Calculations on the reaction O-H* + AlEt3 → O-AlEt2* + C2H6 (first ligand exchange) on α-cristobalite SiO<sub>2</sub>(101) terminated by 4.9 non-geminal single silanol groups per nm² (1.63 nm² slab cell) with r²SCAN+rVV10 yield a formed Al-O bond length in the final state (FS) of 1.71 Å.

With r²SCAN+rVV10, we obtain for the reaction OH* + HCOOH → O2CH* + H2O on amorphous Al<sub>2</sub>O<sub>3</sub> with 7.2 OH/nm² (lateral cell area: 1.11 nm²) (remark: one patch of a glass that a learned potential made; other bonds change too; the slab has a lower form) a final-state (FS) bond length of the new Al–O bond of 1.85 Å.